{"compound": "trigonal As2Ge2S2Se3", "space_group": "P-3m1", "method": "optB86b-vdW", "E_f [eV atom⁻¹]": -0.15}